When Hg1 Ho1 Sc1 (Pnma, orthorhombic) is calculated with r2SCAN, the Fermi velocity is 2.80 10⁵ m/s. We ran r2SCAN on UOs2 (Fd-3m) and found that its Fermi velocity is 2.02 10⁵ m/s. We ran r2SCAN on Mg3 Ni2 Ti1 (Fd-3m, cubic) and found that its Fermi velocity is 3.11 10⁵ m/s. When Pd1 Ti1 Zr2 (Cmcm, orthorhombic) is calculated with r2SCAN, the Fermi velocity is 2.20 10⁵ m/s. We ran r2SCAN on D019 ZrNi3 and found that its Fermi velocity is 2.66 10⁵ m/s. When Al9 Co3 Pr2 (Cmcm, orthorhombic) is calculated with r2SCAN, the Fermi velocity is 2.94 10⁵ m/s.